Computed values

Ac5InTe4 (#87), (100) surface by r2SCAN+rVV10 -> surface formation energy 0.8 J/m²
Nb3V2O6 (#146), double counting: following, bands: r2scan, kelvin: 600, wavelength: 633 by r2SCAN+DMFT at 600 K with no U on the anions -> 633 nm optical reflectivity within DMFT 35 %, DMFT absorption coefficient at 633 nm 14.4 per μm, threshold energy hν for an absorption coefficient of 5 per μm (insulator, DMFT) 1.5 eV, DMFT-calculated solar absorptivity of the insulator at a film thickness of 200 nm 68 %